We ran GGA-PBEsol on Zr₆AlO in R3̄ and found that its formation energy is -0.81 eV per atom.
When a nanosheet of HfZr₂NbS₈ in C2/m (1 monolayer) is calculated with MS1 (remark: doubtful: it includes the strain energy of another functional's geometry), the formation energy is -1.45 eV per atom.
We ran HSE on Sr2AsCl in R-3m (remark: doubtful: it includes the strain energy of another functional's geometry) and found that its formation energy is -1.83 eV per atom.
We ran GGA-PBEsol on Ta₅Nb₄Pt in P4/mmm and found that its formation energy is -0.14 eV per atom.
When Sc₃RuGa₂Zn₃ in P6̄2m is calculated with HSE, the formation energy is -0.46 eV per atom.
When Ga₄N₃P in R3m is calculated with HSE (remark: doubtful: it includes the strain energy of another functional's geometry), the formation energy is -0.32 eV per atom.
When TaNb₃Ru₅Co in Cm is calculated with r²SCAN, the formation energy is -0.26 eV per atom.
We ran HSE on Ba4Ru3O10 in Cmce (remark: doubtful: it includes the strain energy of another functional's geometry) and found that its formation energy is -1.99 eV per atom.
We ran r²SCAN on SrCuTaS₄ in P2₁/m and found that its formation energy is -1.30 eV per atom.
When Sc5In2Al in I4/mmm is calculated with LDA (remark: doubtful: it includes the strain energy of another functional's geometry), the formation energy is -0.36 eV per atom.
We ran HSE on FePd₂Au in P4/mmm (remark: doubtful: it includes the strain energy of another functional's geometry) and found that its formation energy is -0.28 eV per atom.
When MgZr₂Rh in P4mm is calculated with HSE (remark: doubtful: it includes the strain energy of another functional's geometry), the formation energy is -0.51 eV per atom.
When FrInO2 in I-42d is calculated with vdW-DF-cx (remark: doubtful: it includes the strain energy of another functional's geometry), the formation energy is -1.55 eV per atom.
When InGa₂Al₂P₅ in I4̄m2 is calculated with GGA-PBEsol, the formation energy is -0.42 eV per atom.
When half-Heusler ZrIrAs in F-43m is calculated with HSE (remark: doubtful: it includes the strain energy of another functional's geometry), the formation energy is -1.17 eV per atom.
We ran AM05 on HfWPd2Si2 in Pmn21 (remark: doubtful: it includes the strain energy of another functional's geometry) and found that its formation energy is -0.68 eV per atom.